DFT results

Calculations on KMnFe2Br8 (P1) with r²SCAN+U+rVV10 yield a calculated smallest direct gap of 0.92 eV.